Calculated properties

The neutral carbon interstitial in trigonal Ni<sub>2</sub>H (nickel hydride) (space group P-3m1) (27-atom host supercell) was studied in PBEsol, where its density of states within about 0.4 eV of the Fermi level equals 1.032 states/eV per atom, its net spin moment of the cell equals 0.000 μB and its largest spin moment on one atom equals 0.000 μB.

Within r2SCAN, a neutral H interstitial in Sc4Pt3Ag (space group R-3m) (32-atom cell) is found to have a largest shift of a host atom of 0.203 Å.